DFT results

- wurtzite ZnO (P63mc), interstitial Sn, in the lowest form on its migration path: DFT-r2SCAN (remark: a rival form or path lies close; not checked against measurements) lowest of the three principal elastic dipole components, charge +2, Fermi level pinned to the VBM (positive = lattice dilation) 24.7 eV, intermediate principal component of the defect elastic dipole in charge state +2, Fermi energy at the valence-band maximum, positive for a defect that expands the host 26.5 eV, highest principal component of the elastic dipole tensor, P_max (charge state +2, Fermi level at the valence band maximum, positive for expansion of the host) 30.1 eV
- Cu(110) + 8.4 O/nm² (adsorbed on the bare surface), reaction H2O(g) → O(surface) + H2(g), cell area 0.72 nm²: r²SCAN+rVV10 (remark: this method missed its lab check; a rebuilt layer, which a real surface needn't reach) cumulative average reaction energy up to this coverage, starting from zero 0.40 eV